Simulation summary

- RbCuMnTe2 [I-4m2], -1.2% uniaxial strain along [001]: PBEsol average volume per atom 27.4 Å^3/atom